Calculated properties

formula, case, method, remark, reverse activation barrier from the separately adsorbed products [eV]
reaction CH3CH2I* → CH2CH2I* + H* on Ru(0001) precovered with 2.9 TMM per nm², "1.02 nm² cell, tmm: trimethylenemethane", r2SCAN+rVV10//rev-vdW-DF2, the same calculation in rev-vdW-DF2 missed its lab check on clean surfaces' barriers; an adsorbed state may be short-lived; further bonds break past the saddle, 0.34